Task: estimate the r²SCAN molecular dynamics result for the recoil ejection of Ru from the surface of bare Ru(10-10) (kick along the outward normal to the Ru atom, which has 10 Ru-Ru bonds to the surface and lies 0.68 Å below the highest atom, 0.92 nm² cell at 0 K, one trajectory after a recoil of 8.884 eV).
Answer: spin moment inside the atomic spheres of the ruthenium at 14.19 fs 0.80 μ_B, spin moment inside the atomic spheres of the ruthenium at 26.07 fs 1.92 μ_B, spin moment inside the atomic spheres of the ruthenium at 40.78 fs 2.22 μ_B, spin moment inside the atomic spheres of the ruthenium at 53.41 fs 2.50 μ_B, spin moment inside the atomic spheres of the ruthenium at 69.92 fs 2.78 μ_B and spin moment inside the atomic spheres of the ruthenium at 89.43 fs 2.91 μ_B